Simulation summary

Q: What does r²SCAN+rVV10 give for the reaction Si-O + HBr → Si-Br + H-O of one molecule with one Si-O bond in Si₄O₅N₂ (amorphous) (at one 1.62 Å bond picked for a low transition state, with the attacked Si bonded to 2 O and 2 N, and the leaving O to 2 Si at an angle of 132° to the bond, in the product) (remark: a learned potential made the glass; the attacked bond doesn't fully break)?
A: The Bader charge on the attacked Si atom is 3.07 e, the Bader charge of the leaving oxygen is -1.58 e, the partial charge (Bader) on the molecule's Br is -0.68 e and the Bader charge q(H) of the transferred atom is 0.70 e.